DFT results

formula & symmetry & system & functional & ionization potential [eV] & experimental value \\
\hline
GaAlN2 & P3m1 & (11-20) surface, 7.9 Å film & PBE0@PBE & 7.0 & - \\
ZnO & - & (10-10) thin film, ~14 Å thick, outermost Zn replaced by Mg & DFT (PBE) & 5.1 & - \\
MgHgZn2S4 (11-20) surface & P3m1 & d_slab = 3.9 Å & DFT (PBEsol) & 6.2 & - \\
InGaAsSb (11-20) surface & R3m & d_slab = 8.8 Å & DFT (PBE) & 4.7 & - \\
HgS (10-10) surface & P6_3mc & d_slab = 7.4 Å & hybrid DFT (HSE06) & 6.1 & HgS (phase not stated): ionisation energy 5.9 eV (photoelectric threshold) \\
rh-In2O3 (0001) surface & - & d_slab = 9.7 Å & DFT (LDA) & 7.2 & In2O3 (Ia-3): ionisation energy 8.15 eV \\
HfSiTe4 (110) surface & Cmc2_1 & d_slab = 3.8 Å & DFT (PBE) & 5.1 & - \\
baddeleyite TiO2 (010) surface & - & d_slab = 9.7 Å & DFT (PBEsol) & 4.2 & TiO2 (phase not stated): ionisation energy 7.3 eV \\